Calculated properties

1. Zn4SnCdMg2O8 (P1): PBE+D3 harmonic mean of the directional hole effective masses 1.875 m_e, mixing energy relative to MgCdZn2O4 and MgSnZn2O4 in the P1 structure -10.54 meV atom⁻¹
2. BeSnS2 (Cm), sheet, 2 ML: r2SCAN+D3(BJ) (remark: doubtful) ionization energy 6.18 eV
3. ordered Mg0.5Zn0.5O (C2/m), zinc-site gold (AuZn) (site 2 of 2), 1 out of 6: DFT-r2SCAN total spin moment per cell 1 μ_B, highest spin magnetic moment among all atomic sites 0.467 μ_B
4. Sc2Ge2Se5 (P-3m1): DFT (LDA) compression modulus 45 GPa
5. InAlSb2 (P-4m2), under -2.25% of biaxial strain in the (001) plane: DFT-PBE theoretical largest gap near EF 0.586 eV, theoretical E_LUMO − E_HOMO 0.586 eV
6. Sn2Au4K (I4/mcm): DFT-PBE density of states N(E) averaged over approximately EF ± 0.4 eV 0.337 states/eV per atom
7. ZnCdMgO3(11-20) surface (P3m1), 6.7 Å slab: DFT-PBE avg. NN distance rNN 1.965 Å, extent of the slab's atomic coordinates along the surface normal 5.553 Å, closest atom–atom distance 1.867 Å
8. AlCuNi (Imm2): AM05 density of states N(E) averaged over approximately EF ± 0.4 eV 0.427 states/eV per atom
9. Al3P2As (Imm2): DFT-r2SCAN V/N 21.2 Å³/atom
10. HfSnS2Te2 (P3m1), Bi substituting for Sn, under -0.5% of biaxial strain in the (0001) plane, 1 in 4: r2SCAN+rVV10 density of states N(E) averaged over approximately EF ± 0.4 eV 0.239 states/eV per atom
11. PbSi11 (P3m1), silicon-site aluminum (AlSi) (site 5 of 11), 1 out of 44: DFT-PBEsol density of states N(E) averaged over approximately EF ± 0.4 eV 0.096 states/eV per atom
12. Cd2MgTe3(11-20) surface (P3m1), 7.0 Å slab: RPBE theoretical E_gap 1.86 eV
13. LaNbInC (P63mc): rVV10 density of states N(E) averaged over approximately EF ± 0.4 eV 0.655 states/eV per atom
14. Ga2AlP2As (Cm), (010) surface, 5.9 Å film: SevenNet-0 (machine-learned potential) γ_surf 0.71 J m⁻²
15. Hf2TiVO8 (Pm), Ta substituting for Hf (site 1 of 2), 1 in 4: r2SCAN+rVV10 total spin moment per cell 3 μ_B, highest spin magnetic moment among all atomic sites 1.389 μ_B
16. ordered Si1.5Ge0.5C (P3m1), neutral silicon self-interstitial (Si_i), 24-atom supercell, elemental reference states: DFT-PBEsol formation energy E_f 0.80 eV
17. GeSc2SeTe3(100) surface (Imm2), 14.5 Å slab: optB86b-vdW E_vac − E_CBM 4.39 eV
18. Sb2S2BrI, sheet: HSE06@PBE ionization energy 6.05 eV
19. cobalt fluoride(001) surface (P42/mnm), 6.4 Å slab: MACE-MPA-0 (machine-learned potential) γ_surf 0.68 J m⁻²
20. ilmenite-type lithium tantalate: DFT-PBEsol static dielectric constant κ 19.7; vs observed: LiTaO3 (R3c): static permittivity = 41
21. GeHfSiO6 (P1): DFT-r2SCAN (remark: doubtful: it includes the strain energy of another functional's geometry) mixing energy relative to GeSi2O6 and GeHf2O6 in the C2 structure 17.21 meV atom⁻¹
22. Nd2SbO2(101) surface (I4/mmm), 3.8 Å slab: DFT-PBE highest spin magnetic moment among all atomic sites 2.873 μ_B
23. MoP2 (Cmc21): DFT-PBEsol V/N 14.3 Å³/atom
24. ordered Ga0.5Al0.5N (Cm): DFT-r2SCAN cell parameter a 11.54 Å, cell parameter along the b axis 3.144 Å, c-axis lattice parameter 7.453 Å
25. In2Al2Sb3N (Cmm2): DFT (LDA) (remark: doubtful) density of states N(E) averaged over approximately EF ± 0.4 eV 0.242 states/eV per atom
26. PtCoFe2 (Cmcm): SevenNet-l3i5 (machine-learned potential) (remark: doubtful: it relaxed to a cell whose proportions differ from the given one's by over 8%) V/N 12.4 Å³/atom
27. Pt2GeSi (Pmc21): DFT-PBE theoretical E_gap 0.00 eV
28. rock-salt ScN (Fm-3m), (001) surface, 4.5 Å film: DFT-r2SCAN theoretical Eg (direct) 0.852 eV; vs observed: bulk ScN (rock-salt, Fm-3m): smallest direct gap = 2.1 eV
29. ZrTaWMoAl12 (Pmm2): MACE-MPA-0 (machine-learned potential) polycrystalline shear modulus in the Voigt-Reuss-Hill approximation 91.16 GPa, Hill-averaged Young's modulus 227.4 GPa, highest Γ-point phonon frequency of the simulation cell 385.7 cm-1, mixing energy relative to Ta2WMoAl12 and Zr2WMoAl12 in the Pmmm structure -3.151 meV atom⁻¹, Poisson's ratio (Voigt–Reuss–Hill average) 0.247, longitudinal sound velocity vl (polycrystalline) 6.774 km/s
30. AuAgIn (F-43m), (110) surface, 4.5 Å film: DFT-PBEsol avg. NN distance rNN 2.759 Å, extent of the slab's atomic coordinates along the surface normal 2.407 Å, closest atom–atom distance 2.751 Å
31. ordered Al0.25In0.75Sb0.75As0.25 (R3m): r2SCANh (remark: doubtful: it includes the strain energy of another functional's geometry) mixing energy relative to In4Sb3As and Al4Sb3As in the P-43m structure 3.971 meV atom⁻¹
32. Ti2Ag (I4/mmm), (001) surface, 6.0 Å film: DFT-PBE density of states N(E) averaged over approximately EF ± 0.2 eV 2.407 states/eV per atom